Formula, Case, Method, Remark, Principal ⁹¹Zr hyperfine value (smallest in size) [MHz], Principal ⁹¹Zr hyperfine value (middle in size) [MHz], Principal ⁹¹Zr hyperfine value (largest in size) [MHz]
baddeleyite (zirconium(IV) oxide), "zirconium–oxygen divacancy, charge -1, spin 1/2, on the O site with 3 Zr at a mean 2.09 Å, about C1 symmetry, nucleus: Zr with 7 O at 2.04 to 2.28 Å, 4.55 Å from the atom with the most spin", HSE06 hybrid DFT, this charge is never the stable one; the isotropic part is numerically unsure by about 3 MHz; the isotropic part lacks core polarization, -0.95, -1.03, -1.93